First-principles data

gas-phase dissociation Htriaz → (CH3)2CHNNNH + iPr, parent molecule: 1,3-diisopropyltriazene / B2GP-PLYP-D3(BJ)//ωB97X-D3(BJ) (remark: not checked against measurements) / bond dissociation energy at 0 K 3.30 eV
monoclinic hafnium oxide (space group P2$_1$/c, #14), Au$_{i}$ defect / DD-RSH-CAM (remark: a lower state may be missing; the carriers may be the host's own; a charge may not be stable; this method missed its lab check on levels) / zero phonon line (electron capture at charge +2) 3.98 eV / relaxation energy (electron capture at charge +2) 1.70 eV / mean phonon energy (electron capture at charge +2) 62 meV / classical barrier to nonradiative capture (electron capture at charge +2) 0.76 eV / emission peak if radiative (electron capture at charge +2) 2.28 eV / emission width at 300 K (electron capture at charge +2) 0.84 eV
an O vacancy near the interface of amorphous SiO2 on amorphous InGaZnO4 (model 2), 1.7 Å into the amorphous SiO2 from interface 1, at a site bonded to 2 Si / DFT-HSE06 (remark: one site in one model) / net spin moment (charge state +1) 1 μB / shortest distance across the vacancy, Si-Si (charge state +1) 4.21 Å / largest Hirshfeld spin of one atom, on Si (charge state +1) 0.69 μB
amorphous InGaZnO$_4$ with a low mass density of 4.75 g cm⁻³, 8 O atoms (those within 4 Å of the defect) at an O vacancy (charge +2; the missing O was bonded to 2 In and 1 Zn; nearest metals Zn at 2.4 Å, Zn at 2.8 Å, In at 2.9 Å, Ga at 3.9 Å and Zn at 4.0 Å) / DFT-r2SCAN (remark: not checked against measurements; a learned potential made the glass; includes a lasting rearrangement of the glass; without the cell's charged background, about 0.2 eV higher per unit of positive charge) / mean initial-state O 1s binding-energy shift (relative to the same atoms without the defect) 0.27 eV
Zr-doped layered hexagonal AlN with charge-compensating cation vacancies (Zr on 6.25%, vacancies on 2.08% of cation sites), layers held flat, fully relaxed, single Al$_{44}$Zr$_3$N$_{48}$ SQS / HSE06 on r2SCAN+rVV10 geometries (remark: not checked against measurements) / energy relative to the wurtzite phase 152.7 meV per formula unit
one Ru atom on free-standing monolayer InSe with one Se vacancy in the upper face / r2SCAN+rVV10 (remark: not checked against measurements; a trap on the path costs more to leave; from below, a trap on the path costs more to leave; assumes that the spin changes freely; leaving the opening costs more) / barrier to pass through the sheet from where it lands (from above) 1.95 eV / barrier to pass through the sheet from where it lands (from below) 0.01 eV
adsorbed CH$_3$Cl on β-phase Mo$_2$N(001) with a mixed Mo–N termination / rev-vdW-DF2 / zero-point energy change on adsorption 0.02 eV / net Bader charge on the adsorbate -0.06 e / work function change on adsorption (one adsorbate per 1.08 nm²) -0.56 eV / highest harmonic wavenumber of the adsorbate 3079 cm-1
bare Ir(111) slab, surface Ir atom (bonded to 9 Ir, and to Br of the adsorbate; level with the adsorbate-free surface's top heavy atom; one of 3 alike) beside reacted HBr (split into Br (on Ir) and H (on Ir)), θ = 0.98 nm⁻² / r2SCAN+rVV10 (remark: other products may be lower) / shortest bond length Ir-Ir 2.64 Å / longest bond length Ir-Ir 2.81 Å / bond length Ir-Br (to the adsorbate) 2.60 Å
gas-phase reaction Sc(dmap)3 → Sc(dmap)2 + dmap, dmap: 1-dimethylamino-2-propoxo / ωB97M(2)//PBE0-D3(BJ) (remark: not checked against measurements; the functionals disagree widely) / bond dissociation enthalpy at 298 K 526.0 kJ/mol
Al(tBu)3 adsorbed on α-cristobalite SiO2(101) with 4.9 single silanols per nm², coverage 0.61 per nm², intact / r2SCAN+rVV10 / net Bader charge on the adsorbate 0.08 e / vacuum level shift on adsorption 0.22 eV
adsorbate-free Ta(110) surface, ordered monolayer of the thiol C12H26S (R-SH → RS* + ½ H2, R = dodecyl), areal density 3.72 nm⁻², 2-molecule supercell / r2SCAN+rVV10 on rev-vdW-DF2 geometries (remark: not checked against measurements) / reaction energy per molecule (from the uncoated surface and the gas, negative if favourable) -4.05 eV / work function of the uncoated surface 5.01 eV
polar o-ZrO$_2$ co-doped on the cation sublattice with Y (6.25%) and Ta (6.25%), +2% biaxially strained (001) film, disorder represented by a single Zr$_{28}$Y$_2$Ta$_2$O$_{64}$ SQS, concerted polarization flip via Pbcm as the oxygens pass between cations from one side of their plane to the other / r2SCAN+rVV10 / volume per cation site (at the transition state) 33.83 Å³ / theoretical band gap (at the transition state) 3.9 eV
W_Mo at the (112)[1-10] STGB in C11b MoSi$_2$, 1.22 solute atoms/nm² / RPBE (remark: not checked against measurements; the solute's site lies off the boundary plane) / segregation energy from the same sort of site in bulk MoSi2 (negative if bound) (most stable site) -0.03 eV
yttrium- and fluorine-doped HfO$_2$ in the nonpolar Pbcn o-phase (3.12% of cation sites and 1.56% of anion sites, respectively), fully relaxed, single Hf$_{31}$YO$_{63}$F SQS / HSE06 on r2SCAN+rVV10 geometries (remark: not checked against measurements) / highest filled level relative to the polar Pca21 phase's (aligned at the anions) -0.38 eV / lowest empty level relative to the polar Pca21 phase's (aligned at the anions) 0.05 eV
TiH(CH$_3$)Cl$_2$* → Ti(CH$_3$)Cl$_2$* + H* step on the Al-terminated γ-TiAl(110) slab / harmonic transition-state theory on RPBE//rev-vdW-DF2 / log10 of the forward rate constant in s⁻¹ (200 °C) 8.6 / log10 of the forward rate constant in s⁻¹ (300 °C) 9.5 / log10 of the forward rate constant in s⁻¹ (400 °C) 10.2
Cu(111) (clean surface), hexanethiol adsorbed, 0.88 nm² periodic slab, gas held at 10 Pa / transition-state theory on r2SCAN+rVV10 (remark: crowded by its periodic images) / log10 of the equilibrium fractional coverage by the intact molecule, ignoring reactions (250 °C) -1.0
a-In–Ga–Zn–O with cation ratio In:Ga:Zn = 1:2:1, Ga atom (neighbours O at 1.83, 1.83 and 1.85 Å; H at 1.64 Å; nearest metal In at 3.09 Å; 1.64 Å from the defect) at an O vacancy holding one H (charge +1; as H on metal; the missing O was bonded to 1 In, 1 Ga and 1 Zn; nearest metals Ga at 1.7 Å, Zn at 1.9 Å, In at 2.9 Å, Zn at 3.5 Å and Ga at 3.5 Å) / DFT-r2SCAN (remark: such values missed their lab check; a learned potential made the glass; includes a lasting rearrangement of the glass) / quadrupole coupling C_Q of ⁷¹Ga 3.8 MHz / field-gradient asymmetry η 0.53
zinc-blende gallium phosphide (space group F-43m, #216), H$_{i}$ defect, ground-state structure at each charge state q / DFT-HSE06 (remark: not checked against measurements) / relaxation volume (charge -1, Fermi level at the valence band top) 2.3 Å³ / relaxation volume (charge -1, Fermi level at the conduction band bottom) 5.4 Å³ / slope of the formation energy with tensile biaxial strain in the (001) plane (charge -1, Fermi level at the valence band top) -14 meV/% / slope of the formation energy with tensile strain under uniaxial stress along [110] (charge -1, Fermi level at the valence band top, minimum over orientations) -14 meV/% / slope of the formation energy with tensile strain under uniaxial stress along [110] (charge -1, Fermi level at the valence band top, maximum over orientations) 0 meV/%
gaseous [AlBr3]2, name: aluminium tribromide dimer / ωB97M-V without VV10//ωB97X-D3(BJ) / dipole moment 0.53 D
parallel bilayer of H-MoTe2 midway between AbA BcB and AbA CaC stacking, at 8 GPa vertical pressure, sites listed from the bottom up, capitals for anions / r2SCAN+rVV10 (remark: not checked against measurements) / energy (enthalpy) relative to AbA BcB stacking 85.20 meV per unit cell / interlayer spacing between the facing atomic planes 3.035 Å
the reaction Rh(C2H4)2(acac)* + O* → Rh(CH3C(O)CHC(CH2)O)(C2H4)2* + OH* on Rh(211), acac: acetylacetonate / optB88-vdW//rev-vdW-DF2 (remark: this method puts whole depositions too far uphill) / reaction energy (each species adsorbed separately) -1.33 eV
gaseous SnCl3(NiPr2), name: trichloro(diisopropylamido)tin / ωB97X-D3(BJ) / shortest Sn-Cl distance (center to ligand) 2.294 Å / longest Sn-Cl distance (center to ligand) 2.305 Å / Sn-N distance 1.972 Å / smallest Cl-Sn-Cl angle 105 degrees / largest Cl-Sn-Cl angle 108 degrees / smallest Cl-Sn-N angle 108 degrees
three-layer MoS$_2$/MoS$_2$/WS$_2$ van der Waals heterostructure in the AbA CaC AcA configuration (listed from the bottom up), stacking written from the bottom layer up, anion sites capitalized, lattice mismatch fully accommodated by strain / optB86b-vdW (remark: not checked against measurements) / spacing between the facing atomic planes of layers 1 and 2 (from the bottom) 3.037 Å / spacing between the facing atomic planes of layers 2 and 3 (from the bottom) 3.068 Å
a Ge dangling bond (backed by two Ge and one O) with added H near the interface of HfO2 on Ge(001), 0.3 Å into the Ge from interface 2, the lower (001) face of Ge against HfO2 / DFT-r2SCAN (remark: one site in one model; a lower structure may be missing; not checked against measurements) / binding energy (positive if bound) relative to a free H atom (charge 0 before and after) 3.05 eV / binding energy (positive if bound) relative to a free H atom (Fermi level at the VBM of Ge) 2.90 eV / binding energy (positive if bound) relative to a free H atom (Fermi level at mid-gap of Ge) 2.76 eV / binding energy (positive if bound) relative to a free H atom (Fermi level at the CBM of Ge) 2.63 eV
Si(100)-(2×1), with one Cl on each dimer atom, etch step (*Si)2(*SiCl)Si• + CF3I(g) → (*Si)2(*SiCl)SiI + CF3(g) (the dangling bond taking I from CF3I), 1.18 nm² cell / r2SCAN+rVV10 (remark: not checked against measurements) / reaction energy (from the separated reactants to the separated products) -0.59 eV / reaction energy (from the separated reactants to the adsorbed products, before desorption) -0.75 eV / desorption energy of the gaseous product 0.16 eV
Ga2O3 (space group C2/m), β-gallia-type structure, axes b < c < a, β = 104°, in biaxial tension in (010), equal strains in the plane, free along its normal / DFT-r2SCAN (remark: past the first instability in r2SCAN) / volume change (at 14% biaxial strain) 25.1 % / volume change (at 16% biaxial strain) 29.6 %
t-phase ZrO$_2$ (P42/nmc) doped with 3.12% La (cation-site basis) and 1.56% Cl (anion-site basis), fully relaxed, single Zr$_{31}$LaO$_{63}$Cl SQS / DFT-PBEsol (remark: not checked against measurements; the tetragonal cell is distorted, and is tetragonal only on average) / mean optical permittivity 5.51
bare TiN(100), reaction Ru(tmm)(CO)3 → Ru(tmm)(CO)2* + CO* (Ru(tmm)(CO)3 = tricarbonyl(trimethylenemethane)ruthenium) at a full inhibitor layer of hexafluoroacetylacetone (enol) (bound by Hhfac → C5HO2F6* + ½ H2; 2.8 per nm²), less one molecule per cell,, 1.78 nm² cell / r2SCAN+rVV10 (remark: its electronic state is in doubt; the inhibitors move aside, over an unknown barrier) / Bader charge of the reacting Ti atom at the transition state 1.87 e / Bader charge of the reacting Ru atom at the transition state 0.86 e / Bader charge of the reacting C atom at the transition state 0.84 e
amorphous TiO$_2$ with 4.1×10¹⁴ OH/cm², reaction O-H* + TiCl4 → O-TiCl3* + HCl, 1.46 nm² periodic slab, gas held at 10 Pa / transition-state theory on rev-vdW-DF2//r2SCAN+rVV10 (remark: this method missed its lab check on sticking probabilities; a higher saddle may lie on the way; one patch of a glass that a learned potential made; the adsorbed molecule has a nearly broken bond) / Arrhenius activation energy of the reaction from the adsorbed state (250 °C) 0.29 eV / log10 of the rate constant of the reaction from the adsorbed state in s⁻¹ (250 °C) 10.3
tetragonal (P42/nmc) Hf0.5Zr0.5O2 with Ga on 6.25% of the cation sites and compensating vacancies on 1.56% of the O sites, clamped to the polar phase's (111) plane at 0% biaxial strain, in its own lowest orientation, one quasi-random Hf15Zr15Ga2O63 cell / HSE06 on r2SCAN+rVV10 geometries (remark: not checked against measurements; the tetragonal cell is distorted, and is tetragonal only on average) / theoretical band gap (counting any defect levels) 5.8 eV
a free-standing (010) film of 6 cation layers cut from polar orthorhombic (Pca21) Hf0.5Zr0.5O2, polar axis c, Hf and Zr in alternate planes, with 1 × (O replaced by 2 F) on each face per 27 Å² cell / r2SCAN+rVV10 (remark: not checked against measurements) / mean bond length of F bound to 1 cation (at the surface) 1.91 Å / mean Bader charge of F bound to 1 cation (at the surface) -0.69 e / mean bond length of F bound to 2 cations (at the surface) 2.10 Å / mean Bader charge of F bound to 2 cations (at the surface) -0.74 e / mean bond length of O bound to 2 cations (at the surface) 1.97 Å / mean Bader charge of O bound to 2 cations (at the surface) -1.19 e
AgNbO$_3$ (ilmenite type), unstressed / r2SCAN+rVV10 (remark: not checked against measurements; the ilmenite-type cell's phonons weren't tested) / energy relative to the perovskite phase 49.6 meV per formula unit